Calculated properties

| formula | system | functional | remark | magnetic moment at the Ni solute site [Bohr magnetons] |
|---|---|---|---|---|
| Ni at the (221)[1-10] Σ9 STGB of fcc Rh | taking the place of rhodium atoms, 2.31 solute atoms per square nanometre | DFT (LDA) | the functionals differ on the solute's moment | 0.00 |